deprotonation of [Fe(NO3)(H2O)5]²⁺ in water to give [Fe(NO3)(OH)(H2O)4]⁺ and H⁺, ligand, in any protonation state: nitrate / ωB97M-V/SMD//B3LYP-D4 with no outer waters and a literature proton hydration energy (remark: this method missed its lab check; the method's mean absolute error on like measurements is 4.1 log units; a structure keeps a stray imaginary mode) / pK_a at 25 °C: -5.6 / ΔG°_rxn(25 °C): -32.2 kJ mol⁻¹
clean Mo(110), ordered monolayer of the amine C10H6F17N (R-NH2 → RNH2*, R = 1H,1H,2H,2H-perfluorodecyl), 2.86 molecules per nm², 1 per cell / optB88-vdW on rev-vdW-DF2 geometries (remark: not checked against measurements) / energy of reaction per attached molecule starting from the unfunctionalised substrate and the gas (negative if downhill): -2.35 eV